Computed values

crystal	symmetry	case	method	result
ScPt5In2	I4/mmm	+1.5% biaxial strain in the (001) plane, other dimensions held	LDA	calculated energy band gap 0.00 eV
Ni5GaP	P4/mmm	-1% biaxial strain in the (100) plane	PET-OMAD-S (machine-learned potential)	energy relative to the unstrained structure 1.995 meV per atom; average in-plane stress (tensile positive) -2.921 GPa